DFT results

Compound	Space group	Theory	Remark	Formation energy referenced to the F-43m phases of TaAlCo4 and TaAlCu4 [meV/atom]
TaAlCo3Cu	R3m	DFT-r2SCAN	doubtful	-77.57